Task: estimate the r2SCAN result for a Ga atom (bonded to 4 O; 3.55 Å from the defect) at an O vacancy holding two H (charge 0; as two H on metals; the missing O was bonded to 1 In and 2 Ga; nearest metals Ga at 2.0 Å, Ga at 2.0 Å, In at 2.4 Å, Zn at 2.9 Å and Zn at 3.0 Å) in glassy InGaZnO4 (remark: such values missed their lab check; a learned potential made the glass).
Answer: ⁷¹Ga quadrupole coupling C_Q (eQV_zz/h) -5.6 MHz and EFG asymmetry parameter η 0.69